Calculations on the (001) surface of anatase-type ZrO2 (I41/amd) (10.7 Å film) with PBE (remark: doubtful: it includes the strain energy of another functional's geometry) yield a surface energy of 1.08 J m-2. Experimentally, ZrO2 (monoclinic, P21/c) has a mean surface energy of 3.4 J/m² (surface enthalpy, anhydrous surface, averaged over facets, calorimetry on nanoparticles).
Calculations on the (110) surface of RhNiAl2 (P4/mmm) (4.2 Å film) with revPBE (remark: doubtful: it includes the strain energy of another functional's geometry) yield a surface energy of 1.75 J m-2.
Calculations on the (010) facet of ordered Sn0.5Ge0.5O2 (Cmmm, orthorhombic) (film 9.8 angstroms in thickness) with PET-OMat-S (machine-learned potential) yield a surface energy of 1.02 J m-2.
Calculations on the (11-20) facet of Ga2AlB2P5 (R3m, rhombohedral) (film 5.4 angstroms in thickness) with PBE (remark: doubtful: the cells may differ in a second way, such as a distortion that only some of them made, so their differences needn't come from the stated change) yield a surface energy of 0.66 J m-2.
Calculations on the (010) facet of Ti2SO (Imm2, orthorhombic) (film 9.2 angstroms in thickness) with SevenNet-0 (machine-learned potential) yield a surface energy of 1.18 J m-2.
With r²SCAN, we obtain for the (001) facet of CoNiAl2 (P21, monoclinic) (film 13.7 angstroms in thickness) (remark: doubtful: it includes the strain energy of another functional's geometry) a surface energy of 2.71 J m-2.
Calculations on the (110) surface of fluorite-type CoSi2 (Fm-3m) (7.5 Å film) with LDA (remark: doubtful: it includes the strain energy of another functional's geometry) yield a surface energy of 2.08 J m-2.
With optB88-vdW, we obtain for the (001) facet of β-silver telluride (P21/c, monoclinic) (film 15.2 angstroms in thickness) (remark: doubtful: it includes the strain energy of another functional's geometry) a surface energy of 0.62 J m-2.
With r²SCAN+D4, we obtain for the (10-11) surface of SrZn2Sb2 (P-3m1) (13.8 Å film) (remark: doubtful: it includes the strain energy of another functional's geometry) a surface energy of 0.71 J m-2.
Calculations on the (110) surface of BSb (F-43m) (9.2 Å film) with PBEsol yield a surface energy of 1.41 J m-2.
Calculations on the (111) facet of Pt (platinum) (Fm-3m, cubic) (film 11.5 angstroms in thickness) with MACE-MPA-0 (machine-learned potential) yield a surface energy of 1.67 J m-2. Measurements on Pt (Fm-3m) find a mean surface energy of 2.28 J/m² (polycrystal).
Calculations on the (100) surface of IrPtSi2 (Pmn21) (3.5 Å film) with r²SCAN+rVV10 (remark: doubtful: it includes the strain energy of another functional's geometry) yield a surface energy of 1.80 J m-2.
With CHGNet 0.3.0 (machine-learned potential), we obtain for the (10-10) facet of 6H-zinc sulphide (film 11.1 angstroms in thickness) a surface energy of 0.65 J m-2.
With PBEsol, we obtain for the (11-20) facet of MoRu (P-6m2, hexagonal) (film 8.2 angstroms in thickness) a surface energy of 2.93 J m-2.
Calculations on the (11-20) surface of MnFe3 (P-6m2) (6.1 Å film) with PW91 (remark: doubtful: it includes the strain energy of another functional's geometry) yield a surface energy of 3.94 J m-2.
Calculations on the (101) facet of LaRu2P2 (I4/mmm, tetragonal) (film 7.5 angstroms in thickness) with PBE (remark: doubtful: it includes the strain energy of another functional's geometry) yield a surface energy of 1.47 J m-2.